Within PBE+U, Ni6ZnO8 (P-1) is found to have a mean atomic volume of 13.1 Å³/atom.

GeSi3C6 (Cm) (+1.2% biaxial strain in the (010) plane) was studied in DFT-r2SCAN, where its mean atomic volume equals 9.9 Å³/atom.